Computed values

Task: estimate the optPBE-vdW result for MgCdHg8S8Se2 (C2, #5).
Answer: ΔE_mix vs. Imm2 MgHg4S4Se and Imm2 CdHg4S4Se 0.466 meV atom⁻¹